Computed values

At the DFT-LDA level, tetragonal P42/nmc Hf0.5Zr0.5O2 with Gd substituting 6.25% of the cation sites and charge-compensating vacancies on 1.56% of the O sites (+3% biaxial strain relative to the polar phase's (111) plane, lowest-energy orientation for this phase, one Hf15Zr15Gd2O63 SQS cell) (remark: the same calculation in r2SCAN+rVV10 missed its lab check; the tetragonal cell is distorted, and is tetragonal only on average) shows a ΔE vs. polar Pca21 film of -14.0 meV per formula unit.

According to PBEsol (partly with r²SCAN force constants) + T-matrix and Boltzmann transport, a Ni dopant on a Si site in 3C-SiC (1E20 defects/cc, defect charge +2, free-carrier scattering off) (remark: the same calculation in r2SCAN missed its lab check on dopants that give free carriers; the defect's scattering is probably a little low; may not be converged in the phonon mesh; from a small supercell, whose images affect the defect strongly) has a lattice thermal conductivity κ_L at 200 K of 343 W/(m·K), a lattice thermal conductivity κ_L at 400 K of 174 W/(m·K) and a lattice thermal conductivity κ_L at 600 K of 122 W/(m·K).

At the harmonic transition-state theory on optB88-vdW//rev-vdW-DF2 level, the reaction MoCp(CO)2(NO)* → Mo(CO)2(NO)* + (Cp)* on Mo(110) (remark: the same calculation in rev-vdW-DF2 missed its lab check on barriers; it probably has a faster way to split; DFT didn't follow the whole path) shows a base-10 logarithm of the forward reaction rate constant in s⁻¹ at 200 °C of -14.2, a base-10 logarithm of the forward reaction rate constant in s⁻¹ at 300 °C of -9.3, a base-10 logarithm of the forward reaction rate constant in s⁻¹ at 400 °C of -5.9, a base-10 logarithm of the per-site reverse rate constant in s⁻¹ at 300 °C and unit coverages of -8.0 and a reactive sticking coefficient at 300 °C (log10) of 0.0.

According to CCSD(T)//ωB97X-D3(BJ), gaseous InF(OH)2 (name: fluorodihydroxoindium) (remark: not checked against measurements) has a vertical ionization energy of 11.89 eV, an IE_ad of 10.79 eV, a vertical EA of 0.70 eV, an adiabatic electron affinity (EA_a) of 1.63 eV and a vertical electron detachment energy of the anion of 2.83 eV.

At the HSE06-D3(BJ)//r²SCAN+rVV10 level, the reaction H* + H* → H2(g) (recombinative desorption) at the two atoms of one dimer (Ge-H and Ge-H) on otherwise Cl-terminated Si(001)-(2×1) (surface supercell of 2.36 nm²) (remark: not checked against measurements) shows a ΔE to the non-interacting products (reaction energy) of 1.55 eV, a reaction energy with products still adsorbed of 1.39 eV and an energy of desorption of the gaseous product of 0.16 eV.

At the RPBE//rev-vdW-DF2 level, the reaction Rh(CO)4* → Rh(CO)3* + CO* on Rh(111) (remark: a ligand is bound by another atom than usual; no saddle, as the path falls straight to the products; the top lies below the separated reactants or products) shows a ΔE_max of the proposed path vs. adsorbed reactant of -0.05 eV.

At the r²SCAN+rVV10 level, Zn and Ti co-doped wurtzite AlN (16.7% and 16.7% of cation sites, respectively) ((0001) film, +1% biaxial strain, one Al32Zn8Ti8N48 SQS, single-domain) (remark: not checked against measurements) shows a piezoelectric constant e33 of 1.91 C/m², a piezoelectric constant e31 of -0.48 C/m², a piezoelectric constant e15 of -0.18 C/m² and an effective piezoelectric stress coefficient e31,f of a clamped film of -1.33 C/m².

According to PBEsol on r²SCAN+rVV10 geometries, a tetragonal PbTiO3(001) film (space group P4mm) between two short-circuited SrO-terminated SrRuO3(001) electrodes (17 cation planes thick, ending in TiO2, cubic perovskite SrRuO3 strained to fit the film, abrupt single-domain model, with Hf in place of all the outermost cations at its top interface, polarized away from the top interface) (remark: the same calculation in HSE06 missed its lab check; sensitive to spin; carriers spilled into the film in r2SCAN+rVV10, so barriers and fields reflect a pinned band edge, not the interface) has a φ_Bn at the interface where P points from the electrode into the film of 0.76 eV, an electron Schottky barrier height with polarization pointing toward the interface of -0.34 eV, a hole injection barrier at the electrode from which the polarization points away of 0.86 eV and a hole Schottky barrier height with polarization pointing toward the interface of 1.97 eV.

At the optB88-vdW//rev-vdW-DF2 level, a (100)-oriented surface of orthorhombic TiSi (Pnma) (outer planes as cut: Ti/Ti/Si/Si at depths of 0.0/1.0/1.8/2.4 Å, axes: 6.5 × 3.6 × 5.0 Å) (remark: not checked against measurements) shows an electron work function of 3.9 eV.

At the B2GP-PLYP-D3(BJ)//ωB97X-D3(BJ) level, the gas-phase dissociative electron attachment e⁻ + GaHCl → GaH⁻ + Cl (remark: not checked against measurements) shows a thermochemical threshold at 0 K of 2.86 eV.

At the PBEsol on HSE06 geometries level, interstitial In in zinc-blende InP (F-43m) (charge +2, spin 1/2, about Td symmetry, nucleus: P with 4 In at 2.55 Å, 10.55 Å from the atom with the most spin, mean of 12 alike) (remark: the isotropic part lacks core polarization; in a test radical the isotropic part was over 25% off the all-electron value) shows an isotropic component of the phosphorus-31 hyperfine tensor of 8.84 MHz and a dipolar ³¹P hyperfine coupling T (A∥ = A_iso + 2T) of 1.06 MHz.

According to B2GP-PLYP-D3(BJ)//ωB97X-D3(BJ), Cl⁺ fragment ion production via e⁻ + CuCl(CO) → Cu(CO) + Cl⁺ + 2e⁻ in the gas phase (remark: not checked against measurements) has a thermochemical threshold at 0 K of 18.00 eV.

At the HSE06 on r²SCAN geometries level, a Ga atom (neighbours O at 1.88, 1.89, 1.99 and 2.23 Å; H at 1.64 Å; nearest metal Zn at 2.93 Å; 1.64 Å from the defect) at an O vacancy holding one H (charge -1; as H on metal; the missing O was bonded to 1 In, 1 Ga and 1 Zn; nearest metals In at 2.2 Å, In at 2.6 Å, Ga at 3.3 Å, Zn at 3.6 Å and Ga at 3.8 Å) in amorphous In-Ga-Zn oxide (In:Ga:Zn = 2:1:1) (remark: such values missed their lab check; a learned potential made the glass; it may ionize in a larger cell; metals trap two of the electrons, and in HSE06 such forms are almost never as stable as charge +1; includes a lasting rearrangement of the glass) shows a ⁷¹Ga quadrupole coupling constant (C_Q) of -26.3 MHz and an electric-field-gradient (EFG) asymmetry η of 0.65.

According to ωB97M-V//ωB97X-D3(BJ), the product complex of the gas-phase ligand exchange Cu(acac)2 + AlCl3 → Cu(acac)Cl + Al(acac)Cl2 (doublet; acac: acetylacetonate) (remark: not checked against measurements) has a H_rel (298 K, separated reactants as zero) of -181.2 kJ/mol.

At the rev-vdW-DF2 level, CHCHCCHCH adsorbed on Cu(111) shows a Bader net charge Q_ads of -1.14 e, a work function change upon adsorption at one adsorbate per 0.9 nm² of -0.55 eV and a largest harmonic frequency of the adsorbed species of 2948 1/cm.

According to LC-ωPBE-D3(BJ)/SMD//B3LYP-D4, the aqueous cleavage of the Si-O bond of SiF2-O in the ring SiF2O(SiH2O)4 (a cluster model of SiO2) by acid hydrolysis with H3O⁺ (associative pathway, 3 additional explicit waters, etchant concentration 1 mol/L) (remark: this method missed its lab check; the change with temperature is unreliable; probably too high, as the hydronium must stay beside the bond) has a log10 of the pseudo-first-order Eyring rate constant per bond in s⁻¹ at 80 °C and 1 mol/L etchant of -0.6 and a log10 of the pseudo-first-order Eyring rate constant per bond in s⁻¹ at 160 °C and 1 mol/L etchant of -0.2.

According to ωB97M-V//r²SCAN+rVV10, SiH4 on the fluorinated (0001) surface of wurtzite ZnO, bridging F density 5.6 nm⁻² (molecular adsorbate, areal density 0.92 nm⁻²) (remark: not checked against measurements; the slab has an unscreened polarization field; a bond of the surface opens) has an E_ads (negative for stable adsorption) of -0.31 eV.

According to LAK ΔSCF on r²SCAN geometries, a Zn atom (neighbours O at 1.90, 1.93, 1.98 and 2.03 Å; nearest metal Ga at 2.99 Å; 2.45 Å from the defect) at interstitial H (charge +1; as a hydroxyl; nearest metals Ga at 2.3 Å, Zn at 2.5 Å, Zn at 2.5 Å, In at 2.6 Å and Zn at 2.7 Å) in amorphous-phase InGaZnO4 (remark: not checked against measurements; a learned potential made the glass; without the cell's charged background, about 0.2 eV higher per unit of positive charge) has an E_B(Zn 2p) − ⟨E_B(Zn 2p, defect-free film)⟩ of 0.06 eV.

According to detailed balance with unit sticking on optB88-vdW//rev-vdW-DF2, SiCl3CH3/IrSi(011), Si-terminated, axes b < a < c (remark: the same calculation in rev-vdW-DF2 missed its lab check on binding energies) has a log10 of the desorption rate constant in s⁻¹ at 200 °C of 10.5, a log10 of the desorption rate constant in s⁻¹ at 300 °C of 11.3 and a log10 of the desorption rate constant in s⁻¹ at 400 °C of 11.9.

According to harmonic transition-state theory on rev-vdW-DF2, the surface reaction Ti(HBr)NBr_ads → TiNBr_ads + HBr_ads at the N/Ti-terminated (100) surface of TiN (remark: this method missed its lab check on barriers; freeing the products takes more than this barrier; the barrier may be far too high, as the path may not begin at the reactant's lowest pose; only an estimate, as no saddle converged; a reactant or product has no intact minimum) has a base-10 logarithm of the forward reaction rate constant in s⁻¹ at 200 °C of 9.6, a base-10 logarithm of the forward reaction rate constant in s⁻¹ at 300 °C of 10.1 and a base-10 logarithm of the forward reaction rate constant in s⁻¹ at 400 °C of 10.5.

According to r²SCAN+rVV10, AlCl3 on Ir(111) with one fcc-hollow O per four surface Ir atoms in a (2×2) arrangement (molecular adsorbate, areal density 0.98 nm⁻²) has a sum of the net atomic Bader charges over the adsorbate of 0.23 e and a change in surface work function due to the adsorbate of 0.59 eV.

According to r²SCAN+rVV10, an isolated slab with 5 metal-atom layers built from bulk ferroelectric Pca21 Hf0.5Zr0.5O2 in the (111) orientation (bare faces, alternately stacked Hf and Zr planes, polar direction parallel to c) (remark: not checked against measurements) has an energy of the parent bulk crystal relative to the bulk monoclinic (P21/c) phase of 38.7 meV per cation and a vacuum level of the positively polarized surface relative to the negatively polarized surface of -1.90 eV.

According to r²SCAN-D4//ωB97X-D3(BJ), the gas-phase dissociative electron attachment e⁻ + AlMe(OSiMe3) → Al(OSiMe3) + CH3⁻ (remark: not checked against measurements) has a thermochemical threshold at 0 K of 1.63 eV.

According to transition-state theory on rev-vdW-DF2//r²SCAN+rVV10, the reaction HfCp(OMe)3 → C8H13HfO3* + H* (by C-H scission; HfCp(OMe)3 = (cyclopentadienyl)trimethoxohafnium) at a full inhibitor layer of butanethiol (bound by BuSH → C4H9S* + ½ H2; 5.7 per nm²) on bare Ru(0001) (1.57 nm² cell, gas at 10 Pa) (remark: not checked against measurements; from a constrained structure, not a true saddle; the inhibitors move aside, over an unknown barrier; with estimated vibrations) has an E_a(from adsorbed state, 250 °C) in the Arrhenius rate law of 4.13 eV, a log10 k_fwd (k_fwd in s⁻¹, adsorbed reactant) at 250 °C of -31.4 and a log10 of the fraction of impinging molecules that react at 250 °C of -46.5.

At the transition-state theory on rev-vdW-DF2//r²SCAN+rVV10 level, the reaction Ge2H6(g) + H* → GeH3* + GeH4(g) (exchange with a surface group; the molecule's Ge atom gives one of its own H atoms to the leaving group, and takes the surface's) at a surface Ge atom on (110) face of germanium capped with hydrogen atoms (surface supercell of 1.36 nm²) (remark: not checked against measurements) shows a log10 of the gas-surface reaction rate in s⁻¹ per free site at a reactant gas pressure of 1 Torr and 300 °C of -7.0, a log10 of the gas-surface reaction rate in s⁻¹ per free site at a reactant gas pressure of 1 Torr and 400 °C of -5.4, a log10 of the gas-surface reaction rate in s⁻¹ per free site at a reactant gas pressure of 1 Torr and 500 °C of -4.3, a log10[k(300 °C)/s⁻¹], starting from the adsorbed state of 1.7, a log10[k(400 °C)/s⁻¹], starting from the adsorbed state of 3.4 and a log10[k(500 °C)/s⁻¹], starting from the adsorbed state of 4.7.

At the hybrid DFT (HSE06) level, the complex formed by a F dopant on an O site and an O-site vacancy in monoclinic ZrO2 (charge 0, spin 1/2, on the O site with 4 Zr at a mean 2.21 Å and the O site with 3 Zr at a mean 2.09 Å, about C1 symmetry, nucleus: Zr with 5 O at 2.11 to 2.23 Å and 1 F at 2.23 Å, with the most spin) (remark: hardly checked against measurements for such a metal; much of the isotropic part may be the PAW potential's error; the isotropic part is numerically unsure by about 3 MHz; the orbital term is left out, and may be large; the isotropic part lacks core polarization) shows a ⁹¹Zr principal hyperfine coupling constant of smallest magnitude of 24.3 MHz, an intermediate-magnitude principal value of the ⁹¹Zr hyperfine tensor of 48.6 MHz and a zirconium-91 principal hyperfine coupling (largest in magnitude) of 68.2 MHz.

At the rev-vdW-DF2//r²SCAN+rVV10 level, the reaction AsH3(g) → AsH2* + H* (dissociative adsorption) at facing atoms of two dimer rows (bare Si and bare Si) on clean Si(001)-(2×1) (surface supercell of 2.36 nm²) (remark: not checked against measurements; a state with two lone dangling bonds may have a lower, spin-polarized form) shows an E_rxn (product vs. separated reactants) of -1.87 eV.

According to r²SCAN-D4/SMD//B3LYP-D4, the Ge(SiH3)2(OH)-SiH3 + HO2⁻ reaction in aqueous solution (Ge–Si bond oxidation, SiGe cluster model) (3 extra explicit H2O, [etchant] = 1 M, multistep oxidation, not the lowest path found) (remark: this method missed its lab check; ωB97M-V's barriers for Ge and SiGe are far above those from measured etch rates) has a ΔG‡ at 25 °C (maximum rise in G from the reactants or any prior minimum) of 21.3 kJ/mol.

At the PBEsol + defect scattering theory level, a C dopant on a Si site in orthorhombic HfSi2 (Cmcm) (4c Si position, closest atom Si at 2.58 Å) (remark: not checked against measurements) shows an average residual resistivity per at.% over crystal directions, dilute limit of 29.0 μΩ cm per at.%.

At the transition-state theory on HSE06-D3(BJ)//r²SCAN+rVV10 level, tetrakis(dimethylamido)hafnium adsorbed on a full inhibitor layer of aniline (bound by aniline + OH* → C6H6N* + H2O; 2.7 per nm²) on OH-terminated amorphous TiO2 (4.1 OH nm⁻²) (surface cell area 1.46 nm², p = 10 Pa) (remark: not checked against measurements; one patch of a glass that a learned potential made; with estimated vibrations) shows a log10(θ) at adsorption-desorption equilibrium for the intact molecule, 250 °C, reactions ignored of 0.0.

At the HSE06 (partly with r²SCAN force constants) + T-matrix and Boltzmann transport level, a C dopant on a N site in wurtzite AlN (P63mc) (neutral spin-1/2 defects at 1×10²⁰ cm⁻³, direction-averaged) (remark: the same calculation in r2SCAN missed its lab check; leaves out scattering by the defect's spin or reorientation; from a small supercell, whose images affect the defect strongly) shows a drop in κ_lat at room temperature of 55 % and a thermal resistivity increment ΔW (300 K) of 3.6 m K/kW.

According to DFT (PBEsol), Hf0.5Zr0.5O2:Ce (Pca2₁, Ce on 6.25% of cation sites) ((111) film, -1% biaxial strain, Hf15Zr15Ce2O64 SQS cell, homogeneous polarization switching via the tetragonal phase) (remark: the same calculation in r2SCAN+rVV10 missed its lab check; real films switch at far lower fields) has an intrinsic E_c from the steepest slope of the path (forward) of 10.5 MV/cm and an E_c (intrinsic, max. path slope, backward) of 11.2 MV/cm.